Calculated properties

r2SCAN + T-matrix predicts that Zr_Al in AlN (aluminum nitride) (uncharged, spin magnetic moment 1 μ_B) (remark: not checked against measurements; leaves out scattering by the defect's spin or reorientation; the change in the bonds probably reaches beyond the atoms calculated; the force constants are rough) has a ν_res, lowest resonant scattering frequency of phonons, sharp or broad, from phase shifts of 1.8 THz.